HfCoYN₃ (space group Pnma, no. 62) was studied in r2SCAN meta-GGA (remark: the magnetic order is undecided), where its magnetic moment per atom equals 0.17 μB/atom. Mg2TiVN4 (space group R-3m) was studied in r2SCAN meta-GGA (remark: the magnetic order is undecided), where its max. atomic moment equals 0.87 Bohr magnetons, its saturation magnetic polarisation Js equals 0.00 T, its absolute spin polarisation at the Fermi level equals 0.00 % and its FM stabilisation energy against the most favourable competing order equals -1 meV per magnetic atom. Within r2SCAN meta-GGA, AlMn₄Ti₅ (space group P4/m, no. 83) is found to have a shear modulus of 52 GPa and an elastic modulus of 125 GPa. Within r2SCAN+U, Tc₃HfCu₃CaO₁₂ (space group R3̄, no. 148) is found to have a mean atomic volume of 10.8 Å³ per atom. Within r2SCAN meta-GGA, CrB-type AlHf is found to have a density ρ of 9.09 g/cc, a cohesive energy (E_coh) of 5.43 eV/atom and a density of states at the Fermi energy of 0.512 per eV per atom. Measurements on AlHf (Cmcm) find a density of 9.07 g/cm³ (Bf type, powder, X-ray density from cell). Within r2SCAN meta-GGA, Fe₂CuTlSe₂S₂ (space group P2, no. 3) is found to have a ΔEf of -0.48 eV/atom. the BeV₂P (100) surface (space group P2₁/m, no. 11) was studied in r2SCAN meta-GGA, where its surface energy γ equals 2.36 J/m2. Within r2SCAN meta-GGA, GaAlTa2O8 (space group I-4) is found to have a magnetic moment per atom of 0.00 μB/atom. Within r2SCAN meta-GGA, Al₃Er₂N₅ (space group Cmc2₁, no. 36) is found to have a ΔEf of -1.67 eV/atom. PtAlCrSe4 (space group P3m1) was studied in r2SCAN+rVV10 (remark: the magnetic order is undecided), where its max. atomic moment equals 2.98 Bohr magnetons, its saturation magnetic polarisation Js equals 0.23 T, its absolute spin polarisation at the Fermi level equals 49 % and its FM stabilisation energy against the most favourable competing order equals 0.0 meV per magnetic atom. KFeMoO5 (space group Pnna) was studied in r2SCAN meta-GGA, where its ΔEf equals -2.02 eV/atom. Ga₂GeO₅ (space group P1̄, no. 2) was studied in r2SCAN+U, where its magnetic moment per atom equals 0.00 μB/atom.